anatase O2Ti in I4_1/amd, Mg at the Ti position, spin magnetic moments of 1 and 0 μB in charge states +1 and 0, respectively / r²SCAN + one-dimensional multiphonon theory with HSE06 coupling (remark: the same atoms are lower as another defect; other routes probably dominate; such values missed their lab check badly, and real capture can be far faster) / direct non-radiative multiphonon capture cross-section for electrons at 300 K, defect initially in charge state +1: 1e-21 cm²
MgO, Hg at the Mg position, spin magnetic moments of 1 and 0 μB in charge states +1 and 0, respectively / HISS + one-dimensional multiphonon theory with HSE06 coupling (remark: from an extrapolated curve; other routes probably dominate; such values missed their lab check badly, and real capture can be far faster) / σ_p (direct multiphonon, 300 K, q = 0): 2.1e-18 cm²
diamond cubic Si in Fd-3m, N on Si's site next to interstitial O, net spin 0 μB at charge +1 and 1 μB at charge 0 / DD-r²SCAN + one-dimensional multiphonon theory with HSE06 coupling (remark: one vibration describes it poorly; such values missed their lab check badly, and real capture can be far faster) / σ_p (direct multiphonon, 300 K, q = 0): 6.8e-15 cm²
GaN, B at the Ga position adjacent to As at the N position, spin magnetic moments of 0 and 1 μB in charge states +2 and +1, respectively / r²SCAN + one-dimensional multiphonon theory with HSE06 coupling (remark: one charge would lose its carrier to a band; such values missed their lab check badly, and real capture can be far faster) / σ_p (direct multiphonon, 300 K, q = +1): 8.6e-22 cm²
sphalerite (SZn), Zn vacancy defect, spin magnetic moments of 1 and 0 μB in charge states -1 and -2, respectively / r²SCAN + one-dimensional multiphonon theory with HSE06 coupling (remark: one charge is never the lowest (negative U); less sure for a partly filled level; from an extrapolated curve; other routes probably dominate; such values missed their lab check badly, and real capture can be far faster) / σ_p (direct multiphonon, 300 K, q = -2): 5.6e-17 cm²
InGaZnO4 in P2/m, Li on Zn's site next to Li on Zn's site, with its cations ordered, net spin 1 μB at charge -1 and 0 μB at charge -2 / r²SCAN + one-dimensional multiphonon theory with HSE06 coupling (remark: the pair isn't bound at some charges; the carrier changes its orbital on the way; from an extrapolated curve; other routes probably dominate; such values missed their lab check badly, and real capture can be far faster) / σ_p (direct multiphonon, 300 K, q = -2): 1.4e-17 cm²
zinc-blende InP in F-43m, Pd on In's site, net spin 3 μB at charge 0 and 2 μB at charge -1 / HSE06 + one-dimensional multiphonon theory (remark: the spin is unsure; from an extrapolated curve; other routes probably dominate; such values missed their lab check badly, and real capture can be far faster) / direct non-radiative multiphonon capture cross-section for electrons at 300 K, defect initially in charge state 0: 9e-22 cm² / direct non-radiative multiphonon capture cross-section for electrons at 150 K, defect initially in charge state 0: 8.9e-24 cm² / direct non-radiative multiphonon capture cross-section for electrons at 450 K, defect initially in charge state 0: 1.3e-20 cm² / nonradiative electron capture coefficient at 300 K, direct multiphonon emission, for a center initially in charge state 0: 3.7e-14 cm³/s / local Arrhenius activation energy of the electron-capture cross-section σ_n at about 300 K, trap charge 0 before capture: 0.18 eV
ordered Hf0.5Zr0.5O2 in Pc, H interstitial defect adjacent to F at the O position, 1Hf+2Zr-coordinated O site (mean 2.11 Å), net spin polarization 1 μB in the +1 charge state and 0 μB in the 0 charge state, 0 state taken in its metastable configuration / DD-r²SCAN + one-dimensional multiphonon theory with HSE06 coupling (remark: one charge is never the lowest (negative U); from an extrapolated curve; other routes probably dominate; near or past the s-wave limit, so it only shows fast capture; such values missed their lab check badly, and real capture can be far faster) / direct non-radiative multiphonon capture cross-section for electrons at 300 K, defect initially in charge state +1: 3.9e-14 cm²
β-Ga2O3, H interstitial defect adjacent to a Ga vacancy defect, Ga site in a shell of 4 O, mean radius 1.84 Å, charge states -1 and -2 with net moments of 1 μB and 0 μB respectively, the -1 state being metastable / HSE06 + one-dimensional multiphonon theory (remark: the carrier changes its orbital on the way; such values missed their lab check badly, and real capture can be far faster) / direct non-radiative multiphonon capture cross-section for electrons at 300 K, defect initially in charge state -1: 1.6e-20 cm² / direct non-radiative multiphonon capture cross-section for electrons at 150 K, defect initially in charge state -1: 7.5e-22 cm² / direct non-radiative multiphonon capture cross-section for electrons at 450 K, defect initially in charge state -1: 1.3e-19 cm² / nonradiative electron capture coefficient at 300 K, direct multiphonon emission, for a center initially in charge state -1: 3.5e-13 cm³/s / local Arrhenius activation energy of the electron-capture cross-section σ_n at about 300 K, trap charge -1 before capture: 0.13 eV
OZn, Fe at the Zn position, spin magnetic moments of 5 and 4 μB in charge states +1 and 0, respectively / HSE06 + one-dimensional multiphonon theory (remark: other routes probably dominate; such values missed their lab check badly, and real capture can be far faster) / direct non-radiative multiphonon capture cross-section for electrons at 300 K, defect initially in charge state +1: 5.9e-20 cm² / direct non-radiative multiphonon capture cross-section for electrons at 150 K, defect initially in charge state +1: 5.5e-21 cm² / direct non-radiative multiphonon capture cross-section for electrons at 450 K, defect initially in charge state +1: 2.5e-19 cm² / nonradiative electron capture coefficient at 300 K, direct multiphonon emission, for a center initially in charge state +1: 1.4e-12 cm³/s / local Arrhenius activation energy of the electron-capture cross-section σ_n at about 300 K, trap charge +1 before capture: 0.10 eV / σ_p (direct multiphonon, 300 K, q = 0): 2.5e-23 cm²
C-type O3Sc2, F at the O position, spin magnetic moments of 0 and 1 μB in charge states +1 and 0, respectively / HISS + one-dimensional multiphonon theory with HSE06 coupling (remark: from an extrapolated curve; other routes probably dominate; such values missed their lab check badly, and real capture can be far faster) / direct non-radiative multiphonon capture cross-section for electrons at 300 K, defect initially in charge state +1: 1.3e-15 cm²
alpha-quartz O2Si in P3_221, H interstitial defect adjacent to Al at the Si position, spin magnetic moments of 1 and 0 μB in charge states -1 and -2, respectively / HISS + one-dimensional multiphonon theory with HSE06 coupling (remark: one charge is never the lowest (negative U); the pair isn't bound at some charges; one vibration describes it poorly; the repulsion is overstated; depends on where the coupling is taken; such values missed their lab check badly, and real capture can be far faster) / direct non-radiative multiphonon capture cross-section for electrons at 300 K, defect initially in charge state -1: 4.3e-18 cm²
4H-CSi in P6_3mc, H interstitial defect adjacent to Ga at the Si position, k configuration on the Si sublattice, M(q = -1) = 1 μ_B, M(q = -2) = 0 μ_B / r²SCAN + one-dimensional multiphonon theory with HSE06 coupling (remark: one charge is never the lowest (negative U); the pair isn't bound at some charges; such values missed their lab check badly, and real capture can be far faster) / direct non-radiative multiphonon capture cross-section for electrons at 300 K, defect initially in charge state -1: 4.6e-18 cm²
wurtzite BeO, H interstitial defect, spin-polarized, total moment 0 μB at charge state +1 and 1 μB at charge state 0, not the lowest-energy structure but a metastable one at charge state +1 / r²SCAN + one-dimensional multiphonon theory with HSE06 coupling (remark: one charge is never the lowest (negative U); one vibration describes it poorly; from an extrapolated curve; near or past the s-wave limit, so it only shows fast capture; such values missed their lab check badly, and real capture can be far faster) / direct non-radiative multiphonon capture cross-section for electrons at 300 K, defect initially in charge state +1: 3e-13 cm²
alpha-Al2O3, H interstitial defect adjacent to F at the O position, spin-polarized, total moment 1 μB at charge state +3 and 0 μB at charge state +2, not the lowest-energy structure but a metastable one at charge state +3 / HISS + one-dimensional multiphonon theory with HSE06 coupling (remark: the pair isn't bound at some charges; the repulsion is overstated; such values missed their lab check badly, and real capture can be far faster) / σ_p (direct multiphonon, 300 K, q = +2): 6e-22 cm²
Si2N2O in Cmc21, F on O's site, net spin 1 μB at charge 0 and 0 μB at charge -1, in a metastable form at charge 0 / HISS + one-dimensional multiphonon theory with HSE06 coupling (remark: one charge is never the lowest (negative U); it has rearranged away from the named sites; one vibration describes it poorly; from an extrapolated curve; other routes probably dominate; such values missed their lab check badly, and real capture can be far faster) / σ_p (direct multiphonon, 300 K, q = -1): 7.5e-16 cm²